LDA gives tetragonal YScSi (P4/nmm, No. 129) a density of states within about 0.2 eV of the Fermi energy of 1.284 states/eV per atom.
LDA predicts that monoclinic Mg2CoZn2Cd (C2/m, No. 12) has a density of states within about 0.2 eV of the Fermi energy of 0.579 states/eV per atom and a largest local magnetic moment (spin contribution) of 0.029 μB.